B diffusion along the coincidence interface of Rh(111) with O-terminated α-quartz SiO2(0001), matched at 13:4 surface cells, rotated by 13.9°, SiO2 strained by -1.5% and -1.5%; RPBE (remark: the same calculation in r2SCAN missed its lab check; an idealized interface; metastable, as the host can rebuild around the defect; some host atoms leave their sites in the lowest form); energy of B in the interstitial position above its ground-state configuration there 1.02 eV
B diffusion along the Σ5 (210)[001] symmetric tilt grain boundary in bcc Mo; RPBE (remark: the same calculation in r2SCAN missed its lab check; may depend on the cell's width); energy of B in the interstitial position above its ground-state configuration there 0.05 eV